Simulation summary

Q: What does r²SCAN give for CoMnO3 in R-3?
A: The energy of formation is -1.74 eV/atom.